Calculated properties

HSE06@PBE gives HfO4Sn (space group P-3m1) ((0001)-plane biaxial strain: +2%) a theoretical band gap of 3.23 eV.